Computed values

According to r²SCAN + SOC, electrons in BaCO3 (R3m) has a S at carrier concentration 1e+18 cm⁻³ and T = 900 K of -708 μV K⁻¹, a S at carrier concentration 1e+19 cm⁻³ and T = 900 K of -510 μV K⁻¹, a S at carrier concentration 1e+20 cm⁻³ and T = 900 K of -315 μV K⁻¹ and a S at carrier concentration 1e+21 cm⁻³ and T = 900 K of -147 μV K⁻¹.

At the r²SCAN + SOC level, n-type conduction in ZnSb2 (P2_1/c) (remark: The undoped crystal's own electrons and holes change the coefficient by 10 μV/K or more up to 10¹⁸ per cm³ at 600 K and up to 10¹⁹ at 900 K, and the second set's often at heavier doping and lower temperature too. Those values hang on the gap, and on giving electrons and holes the same relaxation time. r2SCAN usually makes a gap too narrow. HSE06 gives these bands a gap of 0.80 eV) shows a S at carrier concentration 1e+18 cm⁻³ and T = 900 K of -49 μV K⁻¹, a S at carrier concentration 1e+19 cm⁻³ and T = 900 K of -340 μV K⁻¹, a S at carrier concentration 1e+20 cm⁻³ and T = 900 K of -238 μV K⁻¹ and a S at carrier concentration 1e+21 cm⁻³ and T = 900 K of -80 μV K⁻¹.

According to HSE06 + SOC, electrons in Ca2ScGaS5 (Cmc21) has a S at carrier concentration 1e+18 cm⁻³ and T = 900 K of -595 μV K⁻¹, a S at carrier concentration 1e+19 cm⁻³ and T = 900 K of -397 μV K⁻¹, a S at carrier concentration 1e+20 cm⁻³ and T = 900 K of -206 μV K⁻¹ and a S at carrier concentration 1e+21 cm⁻³ and T = 900 K of -65 μV K⁻¹.

According to r²SCAN + SOC, holes in Sc(IO3)3 (R-3) (remark: The holes are so heavy that they may hop rather than move in bands, which the calculation assumes) has a S at carrier concentration 1e+18 cm⁻³ and T = 900 K of 849 μV K⁻¹, a S at carrier concentration 1e+19 cm⁻³ and T = 900 K of 650 μV K⁻¹, a S at carrier concentration 1e+20 cm⁻³ and T = 900 K of 452 μV K⁻¹ and a S at carrier concentration 1e+21 cm⁻³ and T = 900 K of 253 μV K⁻¹.

At the r²SCAN + SOC level, holes in SrLaMgNbO6 (I-4) shows a S at carrier concentration 1e+18 cm⁻³ and T = 900 K of 873 μV K⁻¹, a S at carrier concentration 1e+19 cm⁻³ and T = 900 K of 675 μV K⁻¹, a S at carrier concentration 1e+20 cm⁻³ and T = 900 K of 477 μV K⁻¹ and a S at carrier concentration 1e+21 cm⁻³ and T = 900 K of 281 μV K⁻¹.

At the HSE level, mobile holes (h⁺) in DyPdSb (P6_3mc) shows a S at carrier concentration 1e+18 cm⁻³ and T = 900 K of 2 μV K⁻¹, a S at carrier concentration 1e+19 cm⁻³ and T = 900 K of 4 μV K⁻¹ and a S at carrier concentration 1e+20 cm⁻³ and T = 900 K of 22 μV K⁻¹.

According to HSE06 + SOC, n-type conduction in Rb2TeSe4 (C2/m) has a S at carrier concentration 1e+18 cm⁻³ and T = 900 K of -683 μV K⁻¹, a S at carrier concentration 1e+19 cm⁻³ and T = 900 K of -485 μV K⁻¹, a S at carrier concentration 1e+20 cm⁻³ and T = 900 K of -291 μV K⁻¹ and a S at carrier concentration 1e+21 cm⁻³ and T = 900 K of -121 μV K⁻¹.

At the HSE06 + SOC level, n-type conduction in Ag2CuTaTe4 (P-42m) shows a S at carrier concentration 1e+18 cm⁻³ and T = 900 K of -732 μV K⁻¹, a S at carrier concentration 1e+19 cm⁻³ and T = 900 K of -534 μV K⁻¹, a S at carrier concentration 1e+20 cm⁻³ and T = 900 K of -338 μV K⁻¹ and a S at carrier concentration 1e+21 cm⁻³ and T = 900 K of -150 μV K⁻¹.

At the HSE06 + SOC level, mobile holes (h⁺) in calcite-type gallium borate shows a S at carrier concentration 1e+18 cm⁻³ and T = 900 K of 900 μV K⁻¹, a S at carrier concentration 1e+19 cm⁻³ and T = 900 K of 702 μV K⁻¹, a S at carrier concentration 1e+20 cm⁻³ and T = 900 K of 504 μV K⁻¹ and a S at carrier concentration 1e+21 cm⁻³ and T = 900 K of 306 μV K⁻¹.

At the r²SCAN + SOC level, holes in Ga2Se2S (Cc) shows a S at carrier concentration 1e+18 cm⁻³ and T = 900 K of 733 μV K⁻¹, a S at carrier concentration 1e+19 cm⁻³ and T = 900 K of 535 μV K⁻¹, a S at carrier concentration 1e+20 cm⁻³ and T = 900 K of 338 μV K⁻¹ and a S at carrier concentration 1e+21 cm⁻³ and T = 900 K of 150 μV K⁻¹.

At the r²SCAN + SOC level, mobile holes (h⁺) in NbIrGe (Pnma) (remark: The undoped crystal's own electrons and holes change the coefficient by 10 μV/K or more up to 10²¹ per cm³ at 300 K, up to 10²¹ at 600 K and up to 10²¹ at 900 K, and the second set's often at heavier doping and lower temperature too. Those values, of which some even have their sign reversed, hang on the overlap, and on giving electrons and holes the same relaxation time) shows a S at carrier concentration 1e+18 cm⁻³ and T = 900 K of -3 μV K⁻¹, a S at carrier concentration 1e+19 cm⁻³ and T = 900 K of -2 μV K⁻¹, a S at carrier concentration 1e+20 cm⁻³ and T = 900 K of -2 μV K⁻¹ and a S at carrier concentration 1e+21 cm⁻³ and T = 900 K of 7 μV K⁻¹.

According to HSE, n-type conduction in PrRh3C (Pm-3m) has a S at carrier concentration 1e+18 cm⁻³ and T = 900 K of -7 μV K⁻¹, a S at carrier concentration 1e+19 cm⁻³ and T = 900 K of -7 μV K⁻¹, a S at carrier concentration 1e+20 cm⁻³ and T = 900 K of -8 μV K⁻¹ and a S at carrier concentration 1e+21 cm⁻³ and T = 900 K of -14 μV K⁻¹.

At the r²SCAN + SOC level, n-type conduction in La3Mg2Sb3O14 (R-3m) shows a S at carrier concentration 1e+18 cm⁻³ and T = 900 K of -530 μV K⁻¹, a S at carrier concentration 1e+19 cm⁻³ and T = 900 K of -334 μV K⁻¹ and a S at carrier concentration 1e+20 cm⁻³ and T = 900 K of -153 μV K⁻¹.

At the HSE06 + SOC level, holes in Ag2SiSe3 (P21/c) shows a S at carrier concentration 1e+18 cm⁻³ and T = 900 K of 735 μV K⁻¹, a S at carrier concentration 1e+19 cm⁻³ and T = 900 K of 537 μV K⁻¹, a S at carrier concentration 1e+20 cm⁻³ and T = 900 K of 339 μV K⁻¹ and a S at carrier concentration 1e+21 cm⁻³ and T = 900 K of 148 μV K⁻¹.

At the HSE06 + SOC level, holes in Te2O5 (P21) shows a S at carrier concentration 1e+18 cm⁻³ and T = 900 K of 776 μV K⁻¹, a S at carrier concentration 1e+19 cm⁻³ and T = 900 K of 578 μV K⁻¹, a S at carrier concentration 1e+20 cm⁻³ and T = 900 K of 379 μV K⁻¹ and a S at carrier concentration 1e+21 cm⁻³ and T = 900 K of 179 μV K⁻¹.

According to r²SCAN + SOC, mobile holes (h⁺) in ScTaS4 (P2/m) (remark: The undoped crystal's own electrons and holes change the coefficient by 10 μV/K or more up to 10¹⁸ per cm³ at 300 K, up to 10¹⁹ at 600 K and up to 10²⁰ at 900 K, and the second set's often at heavier doping and lower temperature too. Those values, of which some even have their sign reversed, hang on the gap, and on giving electrons and holes the same relaxation time. r2SCAN usually makes a gap too narrow. HSE06 gives these bands a gap of 0.70 eV) has a S at carrier concentration 1e+18 cm⁻³ and T = 900 K of -47 μV K⁻¹, a S at carrier concentration 1e+19 cm⁻³ and T = 900 K of -7 μV K⁻¹, a S at carrier concentration 1e+20 cm⁻³ and T = 900 K of 211 μV K⁻¹ and a S at carrier concentration 1e+21 cm⁻³ and T = 900 K of 127 μV K⁻¹.

According to HSE06 + SOC, electrons in SbSiTe3 (R-3) has a S at carrier concentration 1e+18 cm⁻³ and T = 900 K of -370 μV K⁻¹, a S at carrier concentration 1e+19 cm⁻³ and T = 900 K of -332 μV K⁻¹, a S at carrier concentration 1e+20 cm⁻³ and T = 900 K of -199 μV K⁻¹ and a S at carrier concentration 1e+21 cm⁻³ and T = 900 K of -88 μV K⁻¹.

According to HSE06 + SOC, n-type conduction in Sn3SeS3 (P2_1/m) has a S at carrier concentration 1e+18 cm⁻³ and T = 900 K of 13 μV K⁻¹, a S at carrier concentration 1e+19 cm⁻³ and T = 900 K of -48 μV K⁻¹, a S at carrier concentration 1e+20 cm⁻³ and T = 900 K of -228 μV K⁻¹ and a S at carrier concentration 1e+21 cm⁻³ and T = 900 K of -117 μV K⁻¹.

According to HSE06 + SOC, holes in InGaS2 (I4/mcm) has a S at carrier concentration 1e+18 cm⁻³ and T = 900 K of -12 μV K⁻¹, a S at carrier concentration 1e+19 cm⁻³ and T = 900 K of 12 μV K⁻¹, a S at carrier concentration 1e+20 cm⁻³ and T = 900 K of 166 μV K⁻¹ and a S at carrier concentration 1e+21 cm⁻³ and T = 900 K of 108 μV K⁻¹.

According to r²SCAN + SOC, n-type conduction in CaSb2O4 (C2/m) has a S at carrier concentration 1e+18 cm⁻³ and T = 900 K of -751 μV K⁻¹, a S at carrier concentration 1e+19 cm⁻³ and T = 900 K of -553 μV K⁻¹, a S at carrier concentration 1e+20 cm⁻³ and T = 900 K of -357 μV K⁻¹ and a S at carrier concentration 1e+21 cm⁻³ and T = 900 K of -179 μV K⁻¹.

At the r²SCAN + SOC level, mobile holes (h⁺) in Sr3AlSb3 (Cmce) (remark: The undoped crystal's own electrons and holes change the coefficient by 10 μV/K or more up to 10¹⁹ per cm³ at 900 K, and the second set's often at heavier doping and lower temperature too. Those values hang on the gap, and on giving electrons and holes the same relaxation time. r2SCAN usually makes a gap too narrow. HSE06 gives these bands a gap of 0.83 eV) shows a S at carrier concentration 1e+18 cm⁻³ and T = 900 K of 147 μV K⁻¹, a S at carrier concentration 1e+19 cm⁻³ and T = 900 K of 398 μV K⁻¹, a S at carrier concentration 1e+20 cm⁻³ and T = 900 K of 228 μV K⁻¹ and a S at carrier concentration 1e+21 cm⁻³ and T = 900 K of 66 μV K⁻¹.

According to HSE06 + SOC, mobile holes (h⁺) in Li2Sn(OH)6·2H2O (P2_1/c) (remark: The holes are so heavy that they may hop rather than move in bands, which the calculation assumes) has a S at carrier concentration 1e+18 cm⁻³ and T = 900 K of 914 μV K⁻¹, a S at carrier concentration 1e+19 cm⁻³ and T = 900 K of 716 μV K⁻¹, a S at carrier concentration 1e+20 cm⁻³ and T = 900 K of 518 μV K⁻¹ and a S at carrier concentration 1e+21 cm⁻³ and T = 900 K of 320 μV K⁻¹.

According to r²SCAN + SOC, n-type conduction in MgPtO3 (R3c) (remark: The undoped crystal's own electrons and holes change the coefficient by 10 μV/K or more up to 10¹⁸ per cm³ at 900 K, and the second set's often at heavier doping and lower temperature too. Those values hang on the gap, and on giving electrons and holes the same relaxation time. r2SCAN usually makes a gap too narrow. HSE06 gives these bands a gap of 2.71 eV) has a S at carrier concentration 1e+18 cm⁻³ and T = 900 K of -822 μV K⁻¹, a S at carrier concentration 1e+19 cm⁻³ and T = 900 K of -635 μV K⁻¹, a S at carrier concentration 1e+20 cm⁻³ and T = 900 K of -437 μV K⁻¹ and a S at carrier concentration 1e+21 cm⁻³ and T = 900 K of -240 μV K⁻¹.

According to r²SCAN+U + SOC, mobile holes (h⁺) in heterogenite-3R (cobalt oxyhydroxide) has a S at carrier concentration 1e+18 cm⁻³ and T = 900 K of 859 μV K⁻¹, a S at carrier concentration 1e+19 cm⁻³ and T = 900 K of 661 μV K⁻¹, a S at carrier concentration 1e+20 cm⁻³ and T = 900 K of 462 μV K⁻¹ and a S at carrier concentration 1e+21 cm⁻³ and T = 900 K of 266 μV K⁻¹.